## diamond cubic Si in Fd-3m, vacancy next to a Zn substitutional, energetically preferred configuration in each charge state
DD-r²SCAN results
trap level Et − Ev (0/-): 0.71 eV
linear pressure coefficient of ε(0/-1) − E_VBM: 0 meV/GPa
rate of change with pressure of EC − ET for the (0/-1) level: -17 meV/GPa

## aqueous cleavage of the Si-O bond of SiF3-OB(OH)3⁻ (a cluster model of borosilicate glass) by water, 3 additional explicit water molecules, pure water, associative mechanism
ωB97M-V/SMD//B3LYP-D4 results
remark: this method missed its lab check; rough, as its top isn't a saddle
gas-phase electronic energy component of the Gibbs free energy of activation at 25 °C: 38.5 kJ mol⁻¹
implicit solvation contribution to the free energy barrier at 25 °C: 12.5 kJ mol⁻¹
vibrational zero-point term in the activation Gibbs energy at T = 25 °C: -14.5 kJ mol⁻¹
thermal correction to ΔH‡ at 25 °C (ZPE not included): 3.6 kJ mol⁻¹
contribution of the entropy of activation to ΔG‡ at 25 °C (−TΔS‡): -12.4 kJ mol⁻¹